crystal & space group & functional & magnetization M [μ_B/atom] \\
\hline
CuHgTeI & Pna2$_{1}$ & r²SCAN & 0.00 \\
Sr$_{2}$Al$_{2}$O$_{5}$ & Pbca & HSE06 & 0.00 \\
Cu$_{2}$GeTe$_{2}$Se & Imm2 & r²SCAN & 0.00 \\
TlPb$_{4}$Se$_{5}$ & I4/mmm & r²SCAN & 0.00 \\